{"compound": "InAg2RhLa4", "space_group": "R-3m", "method": "PET-OMAD-S (machine-learned potential)", "second-order elastic constant C11 [GPa]": 62.00, "second-order elastic constant C12 [GPa]": 70.81, "second-order elastic constant C13 [GPa]": 42.47, "second-order elastic constant C33 [GPa]": 116.0, "second-order elastic constant C44 [GPa]": 11.79}
{"compound": "NpP", "space_group": "Fm-3m", "method": "DFT-r2SCAN", "remark": "doubtful", "second-order elastic constant C11 [GPa]": 210.9, "second-order elastic constant C12 [GPa]": 101.9, "second-order elastic constant C44 [GPa]": -14.57}
{"compound": "Hg2PbTe3", "space_group": "P-3m1", "method": "MACE-MPA-0 (machine-learned potential)", "second-order elastic constant C11 [GPa]": 50.72, "second-order elastic constant C12 [GPa]": 38.08, "second-order elastic constant C13 [GPa]": 33.11, "second-order elastic constant C33 [GPa]": 55.88, "second-order elastic constant C44 [GPa]": 4.94}
{"compound": "Ru3Si", "space_group": "Fm-3m", "method": "PET-OMat-S (machine-learned potential)", "remark": "doubtful: the cell is unstable against strain in DFT", "second-order elastic constant C11 [GPa]": 201.9, "second-order elastic constant C12 [GPa]": 270.6, "second-order elastic constant C44 [GPa]": 20.20}
{"compound": "NiPtRu2N", "space_group": "P4/mmm", "system": "at 10 GPa", "method": "SevenNet-0 (machine-learned potential)", "second-order elastic constant C11 [GPa]": 502.4, "second-order elastic constant C12 [GPa]": 304.3, "second-order elastic constant C13 [GPa]": 216.1, "second-order elastic constant C33 [GPa]": 380.6, "second-order elastic constant C44 [GPa]": 2.13}
{"compound": "Mn2TaP2", "space_group": "I4/mmm", "method": "SevenNet-l3i5 (machine-learned potential)", "remark": "doubtful: it relaxed to a cell whose proportions differ from the given one's by over 8%", "second-order elastic constant C11 [GPa]": 345.2, "second-order elastic constant C12 [GPa]": 322.4, "second-order elastic constant C13 [GPa]": 272.8, "second-order elastic constant C33 [GPa]": 460.5, "second-order elastic constant C44 [GPa]": -3.90}
{"compound": "Rh3Cr2", "space_group": "I4/mmm", "method": "PET-OMat-S (machine-learned potential)", "second-order elastic constant C11 [GPa]": 82.49, "second-order elastic constant C12 [GPa]": 320.3, "second-order elastic constant C13 [GPa]": 144.2, "second-order elastic constant C33 [GPa]": 267.6, "second-order elastic constant C44 [GPa]": 100.8}
{"compound": "Ti3Sn", "space_group": "Pm-3m", "system": "on the lattice of Sc3Sn", "method": "WC", "remark": "doubtful", "second-order elastic constant C11 [GPa]": 38.94, "second-order elastic constant C12 [GPa]": 52.38, "second-order elastic constant C44 [GPa]": 30.21}
{"compound": "HgPb3Te4", "space_group": "P-43m", "method": "SevenNet-l3i5 (machine-learned potential)", "second-order elastic constant C11 [GPa]": 28.27, "second-order elastic constant C12 [GPa]": 24.11, "second-order elastic constant C44 [GPa]": -8.86}
{"compound": "PtTa", "space_group": "Pm-3m", "method": "DFT (LDA)", "remark": "doubtful: the cell is unstable against strain in DFT", "second-order elastic constant C11 [GPa]": 143.3, "second-order elastic constant C12 [GPa]": 342.5, "second-order elastic constant C44 [GPa]": 47.08}
{"compound": "BaCsP", "space_group": "F-43m", "method": "PET-OMAD-S (machine-learned potential)", "second-order elastic constant C11 [GPa]": 36.94, "second-order elastic constant C12 [GPa]": 16.01, "second-order elastic constant C44 [GPa]": -3.02}
{"compound": "Ni2Ir5Si2Ge2", "space_group": "P3m1", "method": "MACE-MPA-0 (machine-learned potential)", "second-order elastic constant C11 [GPa]": 300.9, "second-order elastic constant C12 [GPa]": 299.9, "second-order elastic constant C13 [GPa]": 172.7, "second-order elastic constant C33 [GPa]": 301.5, "second-order elastic constant C44 [GPa]": -8.48}